At the r2SCAN+rVV10 level, P2TeY4 (R-3m) (remark: metallic, and in good metals electrons carry most of the heat) shows a ratio of bulk modulus to shear modulus of 1.72, a longitudinal acoustic velocity of 4.97 km s⁻¹, a shear sound velocity of 2.84 km s⁻¹, an average elastic wave velocity vm of 3.16 km s⁻¹, a TD of 315 K and a κph,min of 0.66 W/mK.